ligand substitution [Zn(C2H3O2)(H2O)5]⁺ + C2H3O2⁻ → [Zn(C2H3O2)2(H2O)4] + H2O in aqueous solution, ligand, in any protonation state: acetate | ωB97M-V/SMD//B3LYP-D4 with 12 explicit outer waters (remark: this method missed its lab check; the method's mean absolute error on like measurements is 1.8 log units) | log K for binding at 25 °C 1.4 | standard Gibbs energy of reaction (ΔrG°) at 25 °C -8.2 kJ mol⁻¹
solution equilibrium F^- + [CoF5(H2O)]^2- <=> [CoF6]^3- + H2O with water as the solvent | r2SCAN-D4/SMD//B3LYP-D4 with no outer waters (remark: the same calculation in ωB97M-V/SMD missed its lab check; the method's mean absolute error on like measurements is 8.8 log units; a species may have a lower form) | log K for binding at 25 °C 5.1
reaction [Ni(H2O)6]²⁺ + C2F3O2⁻ ⇌ [Ni(C2F3O2)(H2O)5]⁺ + H2O in aqueous solution, ligand, in any protonation state: trifluoroacetate | LC-ωPBE-D3(BJ)/SMD//B3LYP-D4 with no outer waters (remark: the same calculation in ωB97M-V/SMD missed its lab check; the method's mean absolute error on like measurements is 8.8 log units) | log K for binding at 25 °C 3.5
the aqueous equilibrium [Cu(H2O)6]²⁺ + CH3O3S⁻ ⇌ [Cu(CH3O3S)(H2O)5]⁺ + H2O, ligand, in any protonation state: methanesulfonate | r2SCAN-D4/SMD//B3LYP-D4 with 12 explicit outer waters (remark: the same calculation in ωB97M-V/SMD missed its lab check; the method's mean absolute error on like measurements is 1.9 log units) | log K for binding at 25 °C 2.9
[Ga(H2O)6]³⁺(aq) + NCS⁻(aq) ⇌ [Ga(NCS)(H2O)5]²⁺(aq) + H2O, ligand, in any protonation state: thiocyanate | r2SCAN-D4/SMD//B3LYP-D4 with 12 explicit outer waters (remark: the same calculation in ωB97M-V/SMD missed its lab check; the method's mean absolute error on like measurements is 1.9 log units) | log K for binding at 25 °C -2.6
reaction [Mn(H2O)6]²⁺ + CH2N5⁻ ⇌ [Mn(CH2N5)(H2O)5]⁺ + H2O in aqueous solution, ligand, in any protonation state: 5-aminotetrazolate | ωB97M-V/C-PCM//B3LYP-D4 with no outer waters (remark: the same calculation in ωB97M-V/SMD missed its lab check) | log K for binding at 25 °C 5.7
Ag(H2O)5+ + C3H3N2- = Ag(C3H4N2)(OH) + 4 H2O (in aqueous solution), ligand, in any protonation state: imidazole | ωB97M-V/SMD//B3LYP-D4 with no outer waters (remark: this method missed its lab check; the method's mean absolute error on like measurements is 8.1 log units; a structure keeps a stray imaginary mode) | log K for binding at 25 °C 13.9 | standard Gibbs energy of reaction (ΔrG°) at 25 °C -79.2 kJ mol⁻¹
the aqueous equilibrium [Mo(H2O)6]³⁺ + Cl⁻ ⇌ [MoCl(H2O)5]²⁺ + H2O | r2SCAN-D4/SMD//B3LYP-D4 with 12 explicit outer waters (remark: the same calculation in ωB97M-V/SMD missed its lab check; the method's mean absolute error on like measurements is 1.9 log units) | log K for binding at 25 °C 2.2
displacement of 2 H2O from aqueous [In(H2O)6]³⁺ by one C2H2O2S²⁻ ion to form [In(C2H2O2S)(H2O)4]⁺, ligand, in any protonation state: thioglycolate | DLPNO-CCSD(T)/CBS//B3LYP-D4 plus ωB97M-V/SMD solvation with no outer waters (remark: the same calculation in ωB97M-V/SMD missed its lab check; the method's mean absolute error on like measurements is 9.5 log units) | log K for binding at 25 °C 38.7
aqueous complexation reaction [Ru(H2O)6]³⁺ + C6H4NO2⁻ = [Ru(C6H4NO2)(H2O)4]²⁺ + 2 H2O, ligand, in any protonation state: picolinate | LC-ωPBE-D3(BJ)/SMD//B3LYP-D4 with no outer waters (remark: the same calculation in ωB97M-V/SMD missed its lab check; the method's mean absolute error on like measurements is 8.8 log units) | log K for binding at 25 °C 28.7
ligand exchange [Co(H2O)6]²⁺ + C4H4O6²⁻ ⇄ [Co(C4H4O6)(H2O)3]⁰ + 3 H2O in aqueous medium, ligand, in any protonation state: L-tartrate | r2SCAN-D4/SMD//B3LYP-D4 with no outer waters (remark: the same calculation in ωB97M-V/SMD missed its lab check; the method's mean absolute error on like measurements is 8.8 log units) | log K for binding at 25 °C 10.3
reaction [Ru(H2O)6]³⁺ + C4H13N3 ⇌ [Ru(C4H13N3)(H2O)3]³⁺ + 3 H2O in aqueous solution, ligand, in any protonation state: diethylenetriamine | r2SCAN-D4/SMD//B3LYP-D4 with no outer waters (remark: the same calculation in ωB97M-V/SMD missed its lab check; the method's mean absolute error on like measurements is 8.8 log units) | log K for binding at 25 °C 43.9
reaction [Fe(H2O)6]²⁺ + CH2N5⁻ ⇌ [Fe(CH2N5)(H2O)5]⁺ + H2O in aqueous solution, ligand, in any protonation state: 5-aminotetrazolate | r2SCAN-D4/SMD//B3LYP-D4 with no outer waters (remark: the same calculation in ωB97M-V/SMD missed its lab check; the method's mean absolute error on like measurements is 8.8 log units) | log K for binding at 25 °C 5.5
reaction [Bi(H2O)8]³⁺ + F⁻ ⇌ [BiF(H2O)7]²⁺ + H2O in aqueous solution | ωB97M-V/SMD//B3LYP-D4 with 12 explicit outer waters (remark: this method missed its lab check; the method's mean absolute error on like measurements is 1.8 log units) | log K for binding at 25 °C 4.4 | standard Gibbs energy of reaction (ΔrG°) at 25 °C -25.0 kJ mol⁻¹
aqueous complex formation ([Zn(H2O)6]^2+ + C2H8N2 = [Zn(C2H8N2)(H2O)4]^2+ + 2 H2O), ligand, in any protonation state: ethylenediamine | ωB97M-V/SMD//B3LYP-D4 with 12 explicit outer waters plus a DLPNO-CCSD(T) correction found without them (remark: the same calculation in ωB97M-V/SMD missed its lab check; the method's mean absolute error on like measurements is 2.3 log units; a structure keeps a stray imaginary mode) | log K for binding at 25 °C 11.3
anation of aqueous [MoF3(H2O)3] by F⁻ to give [MoF4(H2O)2]⁻ and H2O | PBE0-D3(BJ)/SMD//B3LYP-D4 with 12 explicit outer waters (remark: the same calculation in ωB97M-V/SMD missed its lab check; the method's mean absolute error on like measurements is 2.2 log units) | log K for binding at 25 °C -2.1
reaction of [Co(H2O)6]³⁺ with C2H3N3 in water to yield [Co(C2H3N3)(H2O)5]³⁺ and H2O, ligand, in any protonation state: 1,2,4-triazole | r2SCAN-D4/SMD//B3LYP-D4 with no outer waters (remark: the same calculation in ωB97M-V/SMD missed its lab check; the method's mean absolute error on like measurements is 8.8 log units) | log K for binding at 25 °C 7.9
ligand exchange [Cu(H2O)6]²⁺ + HPO4²⁻ ⇄ [Cu(HPO4)(H2O)4]⁰ + 2 H2O in aqueous medium, ligand, in any protonation state: phosphate | ωB97M-V/C-PCM//B3LYP-D4 with no outer waters (remark: the same calculation in ωB97M-V/SMD missed its lab check) | log K for binding at 25 °C 24.0
aqueous equilibrium [Ce(H2O)9]⁴⁺ + C2H3O2⁻ ⇌ [Ce(C2H4O2)(OH)(H2O)7]³⁺ + H2O, ligand, in any protonation state: acetate | r2SCAN-D4/SMD//B3LYP-D4 with 12 explicit outer waters (remark: the same calculation in ωB97M-V/SMD missed its lab check; the method's mean absolute error on like measurements is 1.9 log units) | log K for binding at 25 °C 5.6
the aqueous equilibrium [Zn(H2O)6]²⁺ + C7H5O2⁻ ⇌ [Zn(C7H5O2)(H2O)5]⁺ + H2O, ligand, in any protonation state: benzoate | ωB97M-V/SMD//B3LYP-D4 with 12 explicit outer waters (remark: this method missed its lab check; the method's mean absolute error on like measurements is 1.8 log units) | log K for binding at 25 °C 4.5 | standard Gibbs energy of reaction (ΔrG°) at 25 °C -25.8 kJ mol⁻¹
the aqueous equilibrium [Hg(H2O)6]²⁺ + C3H3N2⁻ ⇌ [Hg(C3H4N2)(OH)(H2O)]⁺ + 4 H2O, ligand, in any protonation state: pyrazole | LC-ωPBE-D3(BJ)/SMD//B3LYP-D4 with no outer waters (remark: the same calculation in ωB97M-V/SMD missed its lab check; the method's mean absolute error on like measurements is 8.8 log units) | log K for binding at 25 °C 33.0
reaction [Ni(H2O)6]²⁺ + C6H4NO2⁻ ⇌ [Ni(C6H4NO2)(H2O)4]⁺ + 2 H2O in aqueous solution, ligand, in any protonation state: picolinate | PBE0-D3(BJ)/SMD//B3LYP-D4 with no outer waters (remark: the same calculation in ωB97M-V/SMD missed its lab check; the method's mean absolute error on like measurements is 8.8 log units) | log K for binding at 25 °C 14.1
the aqueous equilibrium [Ga(H2O)6]³⁺ + H2PO2⁻ ⇌ [Ga(H2PO2)(H2O)5]²⁺ + H2O, ligand, in any protonation state: hypophosphite | ωB97M-V/SMD//B3LYP-D4 with 12 explicit outer waters (remark: this method missed its lab check; the method's mean absolute error on like measurements is 1.8 log units) | log K for binding at 25 °C 3.7 | standard Gibbs energy of reaction (ΔrG°) at 25 °C -21.1 kJ mol⁻¹
reaction of [In(H2O)6]³⁺ with C3H4N2 in water to yield [In(C3H4N2)(H2O)5]³⁺ and H2O, ligand, in any protonation state: imidazole | PBE0-D3(BJ)/SMD//B3LYP-D4 with 12 explicit outer waters (remark: the same calculation in ωB97M-V/SMD missed its lab check; the method's mean absolute error on like measurements is 2.2 log units) | log K for binding at 25 °C 5.8